crystal & space group & case & theory & remark & result \\
\hline
monoclinic MoSeTe & No. 8 & - & PBE+D3(BJ) & - & unit-cell parameter a 27.27 Å; b lattice parameter 3.385 Å; unit cell dimension c 5.852 Å; calculated density 7.615 g cm⁻³; average nearest-neighbor distance 2.594 Å; β (conventional cell) 102.4 degrees \\
orthorhombic IrRu3 & No. 44 & - & DFT (PBEsol) & - & volume 13.5 Å^3/atom \\
tetragonal Al2CuNi & No. 123 & - & rSCAN & - & density of states within about 0.4 eV of the Fermi energy 0.221 states/eV per atom \\
rhombohedral InF3 & No. 166 & - & PET-MAD-S 1.6 (machine-learned potential) & - & modulus of rigidity (Hill average) 36.91 GPa; isotropic Young's modulus in the Voigt–Reuss–Hill (VRH) scheme 98.56 GPa; νH 0.335; longitudinal acoustic velocity (polycrystalline average) 6.067 km s⁻¹; vt (polycrystal) 3.021 km s⁻¹; Debye temperature ΘD from the average sound velocity 387.7 K \\
orthorhombic ordered NiGe0.5Si0.5 & No. 31 & (100)-oriented surface, 10.2 Å thin film & DFT (PBE) & - & surface energy σ 1.57 J/m^2 \\
GaAl3Sb4 & R3m & (11-20) surface, 8.8 Å film & PET-OMat-S (machine-learned potential) & - & surface energy σ 0.52 J/m^2 \\
Zn3S2Se & P3m1 & Cl substituting for Se (site 1 of 2), 1 in 8 & r2SCAN meta-GGA & - & calculated max. energy gap near EF 2.043 eV; calculated occupied-unoccupied gap 0.000 eV \\
monoclinic IrRu3O8 & No. 10 & - & r2SCAN meta-GGA & - & density of states within about 0.4 eV of the Fermi energy 0.479 states/eV per atom \\
orthorhombic Bi3Al2Ga & No. 44 & (010)-oriented surface, 6.7 Å thin film & DFT (PBEsol) & - & vacuum work function 4.43 eV \\
LaYTa2O8 & C2 & - & DFT (PBEsol) & - & mean Ta–neighbor distance (4 nearest neighbors) 1.914 Å \\
monoclinic ordered Hf2.5Ti0.5MoN2 & No. 5 & - & rSCAN & doubtful: it includes the strain energy of another functional's geometry & ΔE_mix vs. Imm2 Ti3MoN2 and Imm2 Hf3MoN2 17.48 meV/atom \\
ordered CrI2.5Br0.5 & - & 2D slab & SevenNet-l3i5 (machine-learned potential) & doubtful: the cell and its end members may not have kept one structure & ΔE_mix vs. isostructural 2D CrI3 and 2D CrBr3 6.351 meV/atom \\
WMoSi4 & C2/m & (100) surface, 11.7 Å film & DFT-LDA & - & average nearest-neighbor distance 2.531 Å; vertical distance between the film's topmost and bottommost nuclei 10.16 Å; shortest interatomic contact 2.489 Å \\
trigonal ordered LiCl0.5Br0.5 & No. 156 & neutral missing Li atom (v_{Li}) (next to 1 Br and 3 Cl), supercell size: 36 atoms & DFT (PBEsol) & - & avg. 1NN radial relaxation around the defect (+ outward, − inward) 0.090 Å; largest atomic shift in the host crystal 0.168 Å \\
In2AlAsSb2 & P3m1 & (11-20) surface, 6.6 Å film & DFT (PBEsol) & - & calculated energy gap 0.28 eV \\
InGaAl2O6 & R3 & neutral In-on-Al antisite (site 1 of 2), 40-atom cell, from the pure elements & SevenNet-0 (machine-learned potential) & - & formation energy E_f 4.27 eV \\